{"formula": "YRhGa", "sg": "Pnma, No. 62", "case": "(010) surface plane, 4.3 Å film", "xc": "SG4", "remark": "doubtful: it includes the strain energy of another functional's geometry", "surface energy γ [J/m2]": 1.55}
{"formula": "ScHf2Zr4Ti", "sg": "P4/mmm, No. 123", "case": "neutral Sc_Hf defect (next to 4 Ti and 8 Zr), 32-atom cell", "xc": "DFT-PBEsol", "mean density of states in a window of roughly ±0.4 eV centred on EF [states/eV per atom]": 1.424}
{"formula": "FePt3Ni4", "sg": "Immm, No. 71", "case": "(010) surface plane, 5.6 Å film", "xc": "DFT (LDA)", "net spin moment [Bohr magnetons per atom]": 0.85}
{"formula": "Ti2WMoS8", "sg": "Imm2, No. 44", "case": "neutral V_S defect (site 1 of 4), 24-atom cell", "xc": "r2SCAN+D3(BJ)", "remark": "doubtful: the average over energy may be far from the value at the Fermi level itself, and can even change the other way", "mean density of states in a window of roughly ±0.4 eV centred on EF [states/eV per atom]": 0.345}
{"formula": "Ge5Si2C", "sg": "Cm", "case": "neutral Si-on-C antisite, 32-atom cell, from the pure elements", "xc": "hybrid DFT (HSE06)", "remark": "doubtful: it includes the strain energy of another functional's geometry", "ΔEf [eV]": -2.12}
{"formula": "Ni2InSn", "sg": "Pmm2, No. 25", "case": "neutral V_Sn defect (site 3 of 3), 24-atom cell", "xc": "BEEF-vdW", "mean density of states in a window of roughly ±0.4 eV centred on EF [states/eV per atom]": 0.552}
{"formula": "Pd6Zn2B", "sg": "Fm-3m, No. 225", "case": "(111) surface plane, 13.7 Å film", "xc": "WC", "mean density of states in a window of roughly ±0.2 eV centred on EF [states/eV per atom]": 0.234}
{"formula": "Ti3WCo2", "sg": "P4/mmm", "xc": "DFT (r2SCAN)", "mean density of states in a window of roughly ±0.4 eV centred on EF [states/eV per atom]": 0.880}
{"formula": "MoIr4Rh2Ga", "sg": "P4/mmm, No. 123", "xc": "DFT-PBEsol", "K0 [GPa]": 316}
{"formula": "Cd2Pb2P3Sb", "sg": "C2", "xc": "PET-MAD-S 1.6 (machine-learned potential)", "arithmetic mean of the Voigt and Reuss shear moduli [GPa]": 19.06, "E_Hill [GPa]": 50.67, "ω_max(Γ) of the simulation cell [cm^-1]": 285.5, "VRH Poisson's ratio": 0.330, "longitudinal wave velocity of the polycrystalline aggregate [km/s]": 3.507, "polycrystalline transverse sound velocity [km/s]": 1.768}
{"formula": "SnGe3S2Se2", "sg": "Cm, No. 8", "case": "neutral Ge_Sn defect (3-fold site), 32-atom cell", "xc": "DFT (r2SCAN)", "theoretical largest gap near EF [eV]": 1.145, "theoretical energy gap between occupied and unoccupied states [eV]": 1.145}
{"formula": "Ga3Al2As3Sb2", "sg": "C2", "xc": "hybrid DFT (HSE06)", "theoretical largest gap near EF [eV]": 1.041, "theoretical energy gap between occupied and unoccupied states [eV]": 1.041}
{"formula": "CdS", "sg": "R3m, No. 160", "case": "(11-20) surface plane, 10.3 Å film", "xc": "hybrid DFT (HSE06)", "theoretical lowest direct bandgap [eV]": 2.645, "expt.": "bulk CdS (P63mc): band gap = 2.4 eV (bulk)"}
{"formula": "Hf2SnSe5Te", "sg": "Cm, No. 8", "xc": "rVV10", "min. optical phonon freq. at Γ (imag. as negative) [cm^-1]": 38.68}
{"formula": "NbW3CN3", "sg": "Cm, No. 8", "case": "Sb_W defect (next to 1 C and 5 N), 1 in 9", "xc": "PET-OMAD-S (machine-learned potential)", "energy of substitution [eV]": 3.68}
{"formula": "Zr3Mn3Ge2Si", "sg": "P-62m, No. 189", "xc": "DFT-PBEsol", "theoretical electronic band gap [eV]": 0.00}